First-principles data

ordered Cd0.5Zn0.5S0.5Se0.5 (P3m1)
functional: DFT (LDA)
mean atomic volume: 23 Å³ per atom